Relaxed structures from a DFT study of Ar at the Σ3 (111)[1-10] symmetric tilt grain boundary in bcc Mo

They can include metastable forms and reference structures, such as a clean host or a free molecule. Learned potentials proposed many of the starting structures, and made any amorphous part.

A slab (1 Ar and 120 Mo atoms), relaxed in r2SCAN with the first 20 atoms held:
121
Lattice="8.9117 0 0 4.4559 7.7178 0 0 0 39.11" pbc="T T F"
Mo 5.629 3.098 18.113
Mo 10.085 3.098 18.113
Mo 7.857 6.957 18.113
Mo 12.313 6.957 18.113
Mo 1.177 0.522 18.783
Mo 5.633 0.522 18.783
Mo 3.405 4.381 18.783
Mo 7.861 4.381 18.783
Mo 3.335 1.945 20.019
Mo 7.791 1.945 20.019
Mo 5.563 5.804 20.019
Mo 10.019 5.804 20.019
Mo 1.04 0.786 21.205
Mo 5.496 0.786 21.205
Mo 3.268 4.644 21.205
Mo 7.724 4.644 21.205
Mo 5.498 3.351 21.928
Mo 9.954 3.351 21.928
Mo 7.726 7.21 21.928
Mo 12.182 7.21 21.928
Mo 3.404 1.798 6.502
Mo 7.86 1.798 6.502
Mo 5.632 5.657 6.502
Mo 10.088 5.657 6.502
Mo 5.633 3.089 7.222
Mo 10.088 3.089 7.222
Mo 7.861 6.947 7.222
Mo 12.316 6.947 7.222
Mo 1.177 0.515 7.932
Mo 5.633 0.515 7.932
Mo 3.405 4.373 7.932
Mo 7.861 4.373 7.932
Mo 3.405 1.803 8.953
Mo 7.861 1.803 8.953
Mo 5.633 5.662 8.953
Mo 10.089 5.662 8.953
Mo 5.633 3.088 9.841
Mo 10.089 3.088 9.841
Mo 7.861 6.947 9.841
Mo 12.317 6.947 9.841
Mo 1.177 0.518 10.788
Mo 5.633 0.518 10.788
Mo 3.405 4.376 10.788
Mo 7.861 4.376 10.788
Mo 3.405 1.805 11.69
Mo 7.861 1.805 11.69
Mo 5.633 5.664 11.69
Mo 10.089 5.664 11.69
Mo 5.634 3.088 12.614
Mo 10.089 3.088 12.614
Mo 7.862 6.947 12.614
Mo 12.317 6.947 12.614
Mo 1.178 0.516 13.51
Mo 5.634 0.516 13.51
Mo 3.406 4.375 13.51
Mo 7.862 4.375 13.51
Mo 3.406 1.8 14.419
Mo 7.862 1.8 14.419
Mo 5.634 5.659 14.419
Mo 10.09 5.659 14.419
Mo 5.635 3.089 15.32
Mo 10.091 3.089 15.319
Mo 7.863 6.948 15.32
Mo 12.319 6.948 15.32
Mo 1.176 0.524 16.22
Mo 5.631 0.524 16.22
Mo 3.404 4.383 16.22
Mo 7.859 4.383 16.22
Mo 3.407 1.802 17.153
Mo 7.863 1.802 17.153
Mo 5.635 5.66 17.153
Mo 10.091 5.66 17.153
Mo 3.266 2.073 22.865
Mo 7.722 2.073 22.865
Mo 5.494 5.932 22.865
Mo 9.95 5.932 22.865
Mo 1.042 0.782 23.8
Mo 5.498 0.782 23.8
Mo 3.27 4.641 23.8
Mo 7.726 4.641 23.8
Mo 5.494 3.359 24.684
Mo 9.95 3.359 24.683
Mo 7.722 7.218 24.684
Mo 12.178 7.218 24.684
Mo 3.266 2.071 25.587
Mo 7.722 2.071 25.587
Mo 5.494 5.929 25.587
Mo 9.95 5.929 25.587
Mo 1.039 0.783 26.493
Mo 5.495 0.783 26.493
Mo 3.267 4.642 26.493
Mo 7.723 4.641 26.493
Mo 5.495 3.357 27.411
Mo 9.951 3.357 27.413
Mo 7.723 7.216 27.411
Mo 12.18 7.216 27.411
Mo 3.267 2.071 28.324
Mo 7.723 2.071 28.324
Mo 5.495 5.93 28.324
Mo 9.951 5.93 28.324
Mo 1.039 0.783 29.259
Mo 5.495 0.782 29.258
Mo 3.267 4.641 29.259
Mo 7.724 4.641 29.259
Mo 9.951 3.355 30.148
Mo 5.495 3.355 30.152
Mo 7.723 7.214 30.152
Mo 12.18 7.214 30.152
Mo 3.268 2.066 31.157
Mo 7.723 2.066 31.158
Mo 5.496 5.925 31.159
Mo 9.951 5.925 31.157
Mo 1.04 0.784 31.882
Mo 5.495 0.781 31.882
Mo 3.266 4.64 31.882
Mo 7.725 4.639 31.882
Mo 5.496 3.349 32.604
Mo 9.952 3.348 32.612
Mo 7.723 7.207 32.604
Mo 12.18 7.207 32.604
Ar 9.968 3.412 35.891

A slab (1 Ar and 120 Mo atoms), relaxed in r2SCAN with the first 20 atoms held:
121
Lattice="8.9117 0 0 4.4559 7.7178 0 0 0 39.11" pbc="T T F"
Mo 5.629 3.098 18.113
Mo 10.085 3.098 18.113
Mo 7.857 6.957 18.113
Mo 12.313 6.957 18.113
Mo 1.177 0.522 18.783
Mo 5.633 0.522 18.783
Mo 3.405 4.381 18.783
Mo 7.861 4.381 18.783
Mo 3.335 1.945 20.019
Mo 7.791 1.945 20.019
Mo 5.563 5.804 20.019
Mo 10.019 5.804 20.019
Mo 1.04 0.786 21.205
Mo 5.496 0.786 21.205
Mo 3.268 4.644 21.205
Mo 7.724 4.644 21.205
Mo 5.498 3.351 21.928
Mo 9.954 3.351 21.928
Mo 7.726 7.21 21.928
Mo 12.182 7.21 21.928
Mo 3.404 1.798 6.502
Mo 7.86 1.798 6.502
Mo 5.632 5.657 6.502
Mo 10.088 5.657 6.502
Mo 5.633 3.089 7.222
Mo 10.088 3.089 7.222
Mo 7.86 6.947 7.222
Mo 12.316 6.947 7.222
Mo 1.177 0.514 7.932
Mo 5.633 0.514 7.932
Mo 3.405 4.373 7.932
Mo 7.861 4.373 7.932
Mo 3.405 1.802 8.953
Mo 7.861 1.802 8.953
Mo 5.633 5.661 8.953
Mo 10.089 5.661 8.953
Mo 5.633 3.088 9.841
Mo 10.089 3.088 9.841
Mo 7.861 6.947 9.841
Mo 12.317 6.947 9.841
Mo 1.177 0.517 10.788
Mo 5.633 0.517 10.788
Mo 3.405 4.376 10.788
Mo 7.861 4.376 10.788
Mo 3.405 1.804 11.69
Mo 7.861 1.804 11.69
Mo 5.633 5.663 11.69
Mo 10.089 5.663 11.69
Mo 5.634 3.088 12.614
Mo 10.089 3.088 12.614
Mo 7.862 6.947 12.614
Mo 12.317 6.947 12.614
Mo 1.178 0.516 13.51
Mo 5.634 0.516 13.51
Mo 3.406 4.374 13.51
Mo 7.862 4.374 13.51
Mo 3.406 1.8 14.419
Mo 7.862 1.8 14.419
Mo 5.634 5.659 14.419
Mo 10.09 5.659 14.419
Mo 5.635 3.089 15.32
Mo 10.091 3.089 15.32
Mo 7.863 6.948 15.32
Mo 12.319 6.948 15.32
Mo 1.176 0.524 16.22
Mo 5.631 0.524 16.22
Mo 3.404 4.383 16.22
Mo 7.859 4.383 16.22
Mo 3.407 1.802 17.153
Mo 7.863 1.802 17.153
Mo 5.635 5.66 17.153
Mo 10.091 5.66 17.153
Mo 3.266 2.073 22.865
Mo 7.722 2.073 22.865
Mo 5.494 5.932 22.865
Mo 9.95 5.932 22.865
Mo 1.042 0.782 23.8
Mo 5.498 0.782 23.8
Mo 3.269 4.641 23.8
Mo 7.725 4.641 23.8
Mo 5.494 3.359 24.684
Mo 9.95 3.359 24.684
Mo 7.721 7.218 24.683
Mo 12.177 7.218 24.684
Mo 3.266 2.07 25.587
Mo 7.722 2.07 25.587
Mo 5.494 5.929 25.587
Mo 9.95 5.929 25.587
Mo 1.039 0.783 26.493
Mo 5.495 0.783 26.493
Mo 3.267 4.642 26.493
Mo 7.723 4.642 26.493
Mo 5.495 3.357 27.411
Mo 9.95 3.357 27.411
Mo 7.723 7.216 27.413
Mo 12.179 7.216 27.411
Mo 3.266 2.071 28.324
Mo 7.722 2.071 28.325
Mo 5.494 5.93 28.324
Mo 9.951 5.93 28.324
Mo 1.039 0.782 29.259
Mo 5.494 0.782 29.259
Mo 3.267 4.641 29.258
Mo 7.722 4.641 29.259
Mo 7.723 7.214 30.148
Mo 5.495 3.355 30.152
Mo 9.95 3.355 30.152
Mo 12.178 7.214 30.152
Mo 3.267 2.066 31.157
Mo 7.723 2.066 31.159
Mo 5.495 5.925 31.157
Mo 9.951 5.925 31.157
Mo 1.04 0.781 31.882
Mo 5.493 0.781 31.882
Mo 3.267 4.64 31.882
Mo 7.723 4.642 31.882
Mo 5.495 3.349 32.604
Mo 9.95 3.349 32.604
Mo 7.723 7.207 32.612
Mo 12.178 7.209 32.604
Ar 7.709 7.266 35.892

A slab (1 Ar and 119 Mo atoms), relaxed in r2SCAN with the first 20 atoms held:
120
Lattice="8.9117 0 0 4.4559 7.7178 0 0 0 39.11" pbc="T T F"
Mo 5.629 3.098 18.113
Mo 10.085 3.098 18.113
Mo 7.857 6.957 18.113
Mo 12.313 6.957 18.113
Mo 1.177 0.522 18.783
Mo 5.633 0.522 18.783
Mo 3.405 4.381 18.783
Mo 7.861 4.381 18.783
Mo 3.335 1.945 20.019
Mo 7.791 1.945 20.019
Mo 5.563 5.804 20.019
Mo 10.019 5.804 20.019
Mo 1.04 0.786 21.205
Mo 5.496 0.786 21.205
Mo 3.268 4.644 21.205
Mo 7.724 4.644 21.205
Mo 5.498 3.351 21.928
Mo 9.954 3.351 21.928
Mo 7.726 7.21 21.928
Mo 12.182 7.21 21.928
Mo 3.405 1.798 6.501
Mo 7.861 1.798 6.502
Mo 5.633 5.657 6.502
Mo 10.088 5.657 6.501
Mo 5.633 3.088 7.222
Mo 10.089 3.089 7.222
Mo 7.861 6.947 7.222
Mo 12.317 6.947 7.222
Mo 1.177 0.514 7.931
Mo 5.633 0.514 7.932
Mo 3.405 4.373 7.932
Mo 7.861 4.373 7.932
Mo 3.405 1.802 8.953
Mo 7.861 1.802 8.953
Mo 5.633 5.661 8.953
Mo 10.089 5.661 8.953
Mo 5.633 3.088 9.841
Mo 10.089 3.088 9.841
Mo 7.861 6.947 9.841
Mo 12.317 6.947 9.841
Mo 1.177 0.517 10.788
Mo 5.633 0.517 10.788
Mo 3.405 4.376 10.788
Mo 7.861 4.376 10.788
Mo 3.405 1.805 11.69
Mo 7.861 1.805 11.69
Mo 5.633 5.663 11.69
Mo 10.089 5.663 11.69
Mo 5.634 3.088 12.614
Mo 10.09 3.088 12.614
Mo 7.862 6.947 12.614
Mo 12.318 6.947 12.614
Mo 1.178 0.515 13.509
Mo 5.634 0.515 13.51
Mo 3.406 4.374 13.51
Mo 7.862 4.374 13.51
Mo 3.406 1.8 14.42
Mo 7.863 1.8 14.42
Mo 5.635 5.659 14.42
Mo 10.09 5.659 14.42
Mo 5.635 3.089 15.319
Mo 10.091 3.089 15.32
Mo 7.863 6.948 15.32
Mo 12.319 6.948 15.32
Mo 1.176 0.524 16.221
Mo 5.632 0.524 16.22
Mo 3.404 4.383 16.22
Mo 7.859 4.383 16.22
Mo 3.407 1.802 17.153
Mo 7.863 1.802 17.154
Mo 5.635 5.66 17.153
Mo 10.091 5.66 17.153
Mo 3.266 2.074 22.866
Mo 7.721 2.074 22.866
Mo 5.494 5.931 22.866
Mo 9.95 5.932 22.867
Mo 1.042 0.781 23.794
Mo 5.498 0.783 23.8
Mo 3.271 4.64 23.8
Mo 7.724 4.64 23.8
Mo 5.494 3.359 24.687
Mo 9.95 3.353 24.689
Mo 7.716 7.221 24.688
Mo 12.183 7.221 24.689
Mo 3.264 2.069 25.592
Mo 7.724 2.069 25.591
Mo 5.494 5.933 25.593
Mo 9.95 5.93 25.579
Mo 1.039 0.784 26.531
Mo 5.495 0.783 26.495
Mo 3.267 4.642 26.495
Mo 7.723 4.642 26.495
Mo 5.495 3.357 27.412
Mo 9.951 3.37 27.4
Mo 7.736 7.209 27.402
Mo 12.166 7.209 27.4
Mo 3.261 2.068 28.332
Mo 7.728 2.068 28.332
Mo 5.494 5.936 28.331
Mo 9.95 5.93 28.326
Mo 1.039 0.782 29.249
Mo 5.494 0.791 29.267
Mo 3.274 4.637 29.267
Mo 7.715 4.637 29.267
Mo 5.495 3.355 30.142
Mo 9.951 3.35 30.107
Mo 7.715 7.217 30.105
Mo 12.184 7.216 30.107
Mo 3.253 2.056 31.195
Mo 7.737 2.057 31.197
Mo 5.495 5.942 31.194
Mo 9.951 5.924 31.193
Mo 5.494 0.749 31.89
Mo 3.242 4.654 31.89
Mo 7.748 4.655 31.89
Mo 9.95 3.146 32.471
Mo 7.55 7.308 32.479
Mo 12.356 7.311 32.473
Mo 5.495 3.347 32.561
Ar 7.186 7.491 35.846

A slab (1 Ar and 119 Mo atoms), relaxed in r2SCAN with the first 20 atoms held:
120
Lattice="8.9117 0 0 4.4559 7.7178 0 0 0 39.11" pbc="T T F"
Mo 5.629 3.098 18.113
Mo 10.085 3.098 18.113
Mo 7.857 6.957 18.113
Mo 12.313 6.957 18.113
Mo 1.177 0.522 18.783
Mo 5.633 0.522 18.783
Mo 3.405 4.381 18.783
Mo 7.861 4.381 18.783
Mo 3.335 1.945 20.019
Mo 7.791 1.945 20.019
Mo 5.563 5.804 20.019
Mo 10.019 5.804 20.019
Mo 1.04 0.786 21.205
Mo 5.496 0.786 21.205
Mo 3.268 4.644 21.205
Mo 7.724 4.644 21.205
Mo 5.498 3.351 21.928
Mo 9.954 3.351 21.928
Mo 7.726 7.21 21.928
Mo 12.182 7.21 21.928
Ar 7.889 1.792 3.194
Mo 3.405 1.798 6.503
Mo 7.861 1.797 6.495
Mo 5.632 5.656 6.503
Mo 10.089 5.656 6.503
Mo 5.635 3.087 7.222
Mo 10.087 3.087 7.222
Mo 7.861 6.947 7.222
Mo 12.317 6.949 7.222
Mo 1.178 0.514 7.932
Mo 5.633 0.514 7.932
Mo 3.405 4.373 7.931
Mo 7.861 4.373 7.932
Mo 3.405 1.803 8.953
Mo 7.862 1.802 8.956
Mo 5.633 5.661 8.953
Mo 10.09 5.661 8.953
Mo 5.634 3.088 9.84
Mo 10.089 3.088 9.84
Mo 7.861 6.947 9.841
Mo 12.317 6.947 9.841
Mo 1.178 0.517 10.788
Mo 5.633 0.517 10.788
Mo 3.406 4.376 10.788
Mo 7.861 4.376 10.788
Mo 3.406 1.805 11.69
Mo 7.862 1.804 11.688
Mo 5.633 5.663 11.69
Mo 10.09 5.663 11.69
Mo 5.634 3.088 12.614
Mo 10.09 3.088 12.614
Mo 7.862 6.947 12.614
Mo 12.318 6.947 12.614
Mo 1.178 0.515 13.509
Mo 5.634 0.515 13.509
Mo 3.406 4.374 13.51
Mo 7.862 4.374 13.51
Mo 3.406 1.8 14.42
Mo 7.863 1.8 14.421
Mo 5.635 5.659 14.42
Mo 10.091 5.659 14.42
Mo 5.635 3.089 15.319
Mo 10.091 3.089 15.32
Mo 7.863 6.948 15.32
Mo 12.319 6.947 15.32
Mo 1.176 0.524 16.221
Mo 5.632 0.524 16.22
Mo 3.404 4.383 16.22
Mo 7.859 4.383 16.22
Mo 3.407 1.802 17.153
Mo 7.863 1.802 17.153
Mo 5.635 5.66 17.153
Mo 10.091 5.66 17.153
Mo 3.266 2.074 22.866
Mo 7.721 2.074 22.866
Mo 5.494 5.931 22.866
Mo 9.95 5.932 22.867
Mo 1.042 0.781 23.794
Mo 5.498 0.783 23.8
Mo 3.271 4.64 23.8
Mo 7.724 4.64 23.8
Mo 5.494 3.359 24.687
Mo 9.95 3.353 24.689
Mo 7.716 7.221 24.689
Mo 12.183 7.221 24.689
Mo 3.264 2.069 25.592
Mo 7.724 2.069 25.592
Mo 5.494 5.932 25.593
Mo 9.95 5.929 25.578
Mo 1.039 0.784 26.531
Mo 5.495 0.783 26.495
Mo 3.267 4.642 26.495
Mo 7.723 4.642 26.495
Mo 5.495 3.357 27.412
Mo 9.951 3.37 27.4
Mo 7.736 7.209 27.4
Mo 12.166 7.209 27.4
Mo 3.261 2.068 28.332
Mo 7.728 2.068 28.332
Mo 5.495 5.936 28.331
Mo 9.95 5.93 28.327
Mo 1.039 0.781 29.249
Mo 5.495 0.791 29.267
Mo 3.274 4.637 29.267
Mo 7.715 4.637 29.267
Mo 9.951 3.35 30.108
Mo 5.495 3.355 30.143
Mo 7.717 7.216 30.107
Mo 12.184 7.216 30.107
Mo 3.253 2.057 31.196
Mo 7.737 2.057 31.195
Mo 5.495 5.942 31.195
Mo 9.951 5.924 31.193
Mo 5.495 0.75 31.89
Mo 3.241 4.654 31.89
Mo 7.748 4.654 31.89
Mo 9.951 3.146 32.472
Mo 7.545 7.31 32.474
Mo 12.357 7.31 32.474
Mo 5.495 3.348 32.562

A slab (120 Mo atoms), relaxed in r2SCAN with the first 20 atoms held:
120
Lattice="8.9117 0 0 4.4559 7.7178 0 0 0 39.11" pbc="T T F"
Mo 5.629 3.098 18.113
Mo 10.085 3.098 18.113
Mo 7.857 6.957 18.113
Mo 12.313 6.957 18.113
Mo 1.177 0.522 18.783
Mo 5.633 0.522 18.783
Mo 3.405 4.381 18.783
Mo 7.861 4.381 18.783
Mo 3.335 1.945 20.019
Mo 7.791 1.945 20.019
Mo 5.563 5.804 20.019
Mo 10.019 5.804 20.019
Mo 1.04 0.786 21.205
Mo 5.496 0.786 21.205
Mo 3.268 4.644 21.205
Mo 7.724 4.644 21.205
Mo 5.498 3.351 21.928
Mo 9.954 3.351 21.928
Mo 7.726 7.21 21.928
Mo 12.182 7.21 21.928
Mo 1.178 0.512 5.679
Mo 3.376 1.78 6.428
Mo 7.893 1.781 6.429
Mo 5.633 5.694 6.431
Mo 10.09 5.658 6.442
Mo 5.634 3.085 7.219
Mo 10.091 3.124 7.193
Mo 7.897 6.926 7.192
Mo 12.282 6.925 7.193
Mo 7.835 4.355 7.949
Mo 5.634 0.543 7.951
Mo 3.433 4.355 7.95
Mo 1.177 0.513 8.073
Mo 3.389 1.789 8.943
Mo 7.879 1.79 8.944
Mo 5.635 5.678 8.945
Mo 10.09 5.659 8.939
Mo 5.634 3.086 9.85
Mo 10.09 3.102 9.856
Mo 7.875 6.938 9.857
Mo 12.305 6.938 9.858
Mo 1.178 0.515 10.833
Mo 5.634 0.52 10.779
Mo 3.411 4.37 10.777
Mo 7.858 4.371 10.778
Mo 3.407 1.803 11.693
Mo 7.862 1.803 11.693
Mo 5.634 5.659 11.693
Mo 10.09 5.661 11.7
Mo 5.635 3.086 12.61
Mo 10.091 3.099 12.611
Mo 7.873 6.938 12.611
Mo 12.307 6.938 12.611
Mo 1.179 0.514 13.505
Mo 5.635 0.516 13.514
Mo 3.409 4.371 13.513
Mo 7.86 4.371 13.514
Mo 3.406 1.797 14.418
Mo 7.864 1.797 14.418
Mo 5.635 5.659 14.419
Mo 10.091 5.657 14.425
Mo 5.635 3.087 15.325
Mo 10.091 3.087 15.325
Mo 7.863 6.947 15.324
Mo 12.32 6.947 15.324
Mo 1.176 0.523 16.228
Mo 5.633 0.524 16.221
Mo 3.407 4.38 16.22
Mo 7.858 4.38 16.221
Mo 3.408 1.801 17.156
Mo 7.863 1.801 17.156
Mo 5.635 5.66 17.157
Mo 10.091 5.659 17.154
Mo 3.267 2.073 22.866
Mo 7.721 2.073 22.866
Mo 5.494 5.93 22.866
Mo 9.95 5.931 22.867
Mo 1.042 0.779 23.793
Mo 5.498 0.782 23.8
Mo 3.272 4.639 23.8
Mo 7.724 4.639 23.8
Mo 5.494 3.357 24.687
Mo 9.95 3.351 24.689
Mo 7.717 7.22 24.688
Mo 12.183 7.219 24.689
Mo 3.264 2.067 25.592
Mo 7.725 2.067 25.592
Mo 5.494 5.93 25.592
Mo 9.95 5.927 25.578
Mo 1.039 0.782 26.531
Mo 5.495 0.781 26.495
Mo 3.267 4.64 26.495
Mo 7.723 4.64 26.495
Mo 5.495 3.354 27.412
Mo 9.951 3.367 27.4
Mo 7.736 7.206 27.4
Mo 12.166 7.206 27.4
Mo 3.261 2.065 28.332
Mo 7.728 2.065 28.332
Mo 5.495 5.933 28.33
Mo 9.951 5.927 28.326
Mo 1.039 0.778 29.248
Mo 5.495 0.788 29.267
Mo 3.274 4.634 29.267
Mo 7.716 4.634 29.267
Mo 9.951 3.347 30.107
Mo 5.495 3.352 30.143
Mo 7.717 7.213 30.107
Mo 12.184 7.213 30.107
Mo 3.252 2.054 31.196
Mo 7.738 2.054 31.196
Mo 5.495 5.939 31.195
Mo 9.951 5.921 31.192
Mo 5.495 0.747 31.89
Mo 3.241 4.651 31.89
Mo 7.749 4.651 31.89
Mo 9.951 3.143 32.472
Mo 7.546 7.31 32.473
Mo 12.356 7.31 32.473
Mo 5.495 3.345 32.562
